Simulation summary

Within HSE, AgAlTe2 (I-42d) (element: Ag) is found to have a mean binding energy of Ag in the voids of -0.37 eV, a swelling on filling with Ag of 54.7 %, an energy above rivals once filled with Ag of 187 meV per atom and a computed band gap once filled with Ag of 0.00 eV.